Calculated properties

At the DD-PBE0 on HSE06 geometries level, Si_Hf-Ti_Hf in baddeleyite-type HfO2 (charge -1, spin 1/2, about C1 symmetry, nucleus: O with 1 Ti at 2.07 Å and 3 Hf at 2.17 to 2.26 Å, 2.07 Å from the atom with the most spin) shows an isotropic hyperfine interaction with the oxygen-17 nucleus of 2.39 MHz, an anisotropic part b of the ¹⁷O hyperfine interaction (A∥ = a_iso + 2b) of -1.49 MHz and an atomic spin population (Voronoi partitioning) of 0.009 electrons.
At the HSE level, Y on Al's site next to interstitial O in alpha-Al2O3 (space group R-3c) (charge +2, spin 1, about C1 symmetry, nucleus: O with 1 O at 1.38 Å and 3 Al at 1.88 to 2.04 Å, 5.26 Å from the atom with the most spin) shows an isotropic hyperfine interaction with the oxygen-17 nucleus of -2.52 MHz, an anisotropic part b of the ¹⁷O hyperfine interaction (A∥ = a_iso + 2b) of -5.50 MHz, a ¹⁷O quadrupole coupling constant of -16.4 MHz, a nuclear quadrupole coupling asymmetry η of 0.07, an atomic spin population (Voronoi partitioning) of 0.046 electrons and a l = 0 projected spin population in the atom's PAW sphere of 0.001 electrons.